DFT results

When Sr2NiO3 (space group Immm) is calculated with r²SCAN+U, the V/N is 14.1 Å^3/atom.
When (S4)(S6)(As4O6)2 (space group Cm) is calculated with HSE06+D3, the V/N is 20.3 Å^3/atom.
When RbBiInF6 (space group F-43m) is calculated with r2SCAN meta-GGA, the V/N is 20.6 Å^3/atom.
When Sc3MgZr4CrTc15 (space group P3m1) is calculated with r2SCAN meta-GGA, the V/N is 16.7 Å^3/atom.